Simulation summary

compound  case  method  remark  Bader charge of the La atom [e]
substitutional La at the Ta site in an amorphous SiO2 stack between TaN(001) electrodes with 4.0 extra O/nm²  electrode termination layer at interface 1, bonded to 5 N and 1 O atoms, sheet density 8.0×10¹³/cm²  HSE  one site in one model; includes another atom's leaving its site  2.02